DFT results

| Formula | Case | Method | Remark | Adsorption energy difference from the bare surface (positive if weaker) [eV] |
|---|---|---|---|---|
| H2(ads) on O-precovered Ru(0001) with an O areal density of 11.8 × 10^14 cm⁻² | surface cell area 1.02 nm² | rev-vdW-DF2 | this method missed its lab check on clean surfaces; a stray imaginary mode, so a lower structure may lie near; it may split as it lands; it binds differently on the clean surface | 0.45 |
| adsorbed hydrogen atom on a rhodium (111) surface already bearing 1.3 acetylacetonate groups per square nanometer | 1.57 nm² cell, acac: acetylacetonate | r2SCAN+rVV10//rev-vdW-DF2 | the same calculation in rev-vdW-DF2 missed its lab check on clean surfaces; the slab's lower magnetic state isn't used; the clean surface's cell may differ in width | 0.01 |
| CH3O on Mo(110) precovered with 1.7 ethylbenzene molecules per nm² | 1.75 nm² cell, PhEt: ethylbenzene | rev-vdW-DF2 | this method missed its lab check on clean surfaces; the search may have missed a lower arrangement of the layer; the clean surface's cell may differ in width | 0.21 |